Computed values

Calculations on the band of the C-C stretch of CH bonded to two C and Hf (the lower in wavenumber of 2 such; 2 modes per cell) at the reacting site after the step O-H* + HfCp2Me2 → O-Hf(C5H5)2Me* + CH4 on α-cristobalite SiO2(101) surface with 4.9 single silanol groups per nm² (A_cell = 1.6 nm²) with r²SCAN+rVV10 (remark: such values missed their lab check in r2SCAN+rVV10; the product may have lower forms) yield a mean harmonic wavenumber weighted by IR intensity of 1152 cm⁻¹ and a harmonic wavenumber after deuteration (H → D) of 1093 cm⁻¹.

With r²SCAN+rVV10, we obtain for a surface N atom (bonded to 3 Al, and to Ga of the adsorbate; level with the adsorbate-free surface's top heavy atom) beside intact adsorbed GaEt3 on pristine AlN (10-10) facet (adsorbed at an areal density of 1.08/nm²) (remark: at best metastable, as a reacted form is lower) a shortest N-Al bond distance of 1.86 Å, a max. N-Al bond distance of 1.88 Å and a substrate–adsorbate bond distance d(N–Ga) of 1.97 Å.

With r2SCAN meta-GGA, we obtain for an O atom (bonded to 2 Ga and 1 Zn; to 1 In, 2 Ga and 1 Zn without the defect; 2.53 Å from the defect) at an O vacancy (charge +2; the missing O was bonded to 1 Ga and 2 Zn; nearest metals Zn at 2.1 Å, Ga at 2.1 Å, Zn at 2.9 Å, In at 2.9 Å and Ga at 3.1 Å) in non-crystalline InGaZnO4 formed by cooling at 3 kelvin per picosecond (remark: not checked against measurements; a learned potential made the glass; includes a lasting rearrangement of the glass; without the cell's charged background, about 0.2 eV higher per unit of positive charge; with the core hole its sign may differ) an O 1s binding energy shift in the initial-state approximation, relative to the O mean in the pristine film of 0.20 eV and an initial-state O 1s core-level binding energy shift relative to the same atom in the defect-free structure of 0.18 eV.

Calculations on an O atom (bonded to 3 Al at 1.74 to 1.84 Å; 2.9 Å from the defect's centre; 1.6 Å into the amorphous Al2O3 from the interface) at an O vacancy with added 2 F (charge 0; 0.7 Å into the amorphous In3GaZn2O8 from the interface) in a stack of a-Al2O3-coated a-In3GaZn2O8 with HSE06 ΔSCF (remark: atoms' shifts narrowly missed their lab check; one small model of the interface) yield an O 1s BE shift vs. the same atom without the defect of -0.59 eV.

With DD-PBE0 on r²SCAN geometries, we obtain for a single interstitial Zn atom in a-Zn2SiO4 (net charge 0, mean of per-cell minimum-energy sites) (remark: not checked against measurements; a learned potential made the glass) an E_sol vs. isolated Zn atom of -0.53 eV.

With ωB97M-V/SMD//B3LYP-D4 with 12 explicit outer waters, we obtain for the aqueous equilibrium [Co(C2H8N2)2(H2O)2]²⁺ + C2H8N2 ⇌ [Co(C2H8N2)3]²⁺ + 2 H2O (ligand, in any protonation state: ethylenediamine) (remark: this method missed its lab check; the method's mean absolute error on like measurements is 2.5 log units; a structure keeps a stray imaginary mode) a log10 of the association constant at 25 °C of 4.6 and a standard Gibbs energy of reaction (Δ_rG°) at 25 °C of -26.4 kJ mol⁻¹.

Calculations on the deposition of solid Pt from one PtF6(g) and 3 (CH3)3CNH2(g), releasing 3 CH3C(CH2)NH2(g), 3/2 C2H4(g) and 6 HF(g) with ωB97M(2) with measured sublimation enthalpies (remark: the same calculation in ωB97M-V missed its lab check) yield a heat of reaction at 298 K (ΔH) of -5.46 eV.

With binary-encounter-Bethe (BEB) theory on G0W0 levels//ωB97X-D3(BJ), we obtain for gaseous SeMe(iPr) (name: isopropyl(methyl)selenium) (remark: not checked against measurements) a total ionisation cross section σ_ion for 10 eV electrons of 0.543 Å², a total ionisation cross section σ_ion for 12 eV electrons of 1.34 Å², a total ionisation cross section σ_ion for 15 eV electrons of 3.21 Å², a total ionisation cross section σ_ion for 20 eV electrons of 7.14 Å², a total ionisation cross section σ_ion for 30 eV electrons of 12.5 Å² and a total ionisation cross section σ_ion for 50 eV electrons of 16.5 Å².

Calculations on C trapped at a vacancy of B in zirconium diboride (ZrB2) in #191 (nearest neighbors of C: 3 B) with PBEsol on rescaled r²SCAN geometries (remark: not checked against measurements) yield an E_b of interstitial C to the vacancy (no ZPE, E_b > 0 for attraction) of 6.28 eV and an E_b(C–vacancy) for interstitial C (positive = bound, incl. r²SCAN ZPE) of 6.33 eV.

With r²SCAN on HSE06 geometries, we obtain for Si on N's site next to Si on N's site in beta-Si3N4 in P63/m (charge +1, spin 1/2, on the N site with 3 Si at a mean 1.73 Å and the N site with 3 Si at a mean 1.73 Å, about C3 symmetry) (remark: this charge is never the stable one) a total net spin on nitrogen atoms of 0.33 electrons and a total net spin on silicon atoms of 0.67 electrons.

Calculations on an N vacancy with added 2 H (charge +1; 0.3 Å into the amorphous SiO2 from the interface; nearest its centre are H at 1.5 Å, O at 1.5 Å and H at 2.1 Å) in a stack of SiO2-on-GaN heterostructure with (1-100) substrate orientation with PBEsol on HSE06 geometries (remark: atoms' shifts narrowly missed their lab check; one small model of the interface; atoms move off their sites; a lower structure may be missing) yield a defect-induced initial-state Ga 2p binding-energy shift for one atom 2.8 Å from the defect center (higher-valued of 2 site types at that distance) of 0.56 eV, an initial-state O 1s binding energy shift due to the defect, for a single atom 3.0 Å from the defect centre of 0.63 eV, an initial-state ΔBE(N 1s) due to the defect (single atom, lower ΔBE of 2 site types 3.1 Å from defect center) of 0.45 eV, a defect-induced initial-state N 1s binding-energy shift for one atom 3.1 Å from the defect center (higher-valued of 2 site types at that distance) of 1.20 eV, an initial-state Si 2p binding energy shift due to the defect, for a single atom 3.2 Å from the defect centre of 0.62 eV and an initial-state N 1s binding energy shift due to the defect, for a single atom 3.4 Å from the defect centre of 0.27 eV.

Calculations on an O atom (bonded to 3 In and 1 Zn at 2.11 to 2.23 Å) in amorphous In-Zn oxide (In:Zn = 5:1) (defect-free, quenched sample 6) with r²SCAN with semicore states (remark: such values missed their lab check; a learned potential made the glass) yield a nuclear quadrupole coupling constant C_Q of ¹⁷O of 3.01 MHz.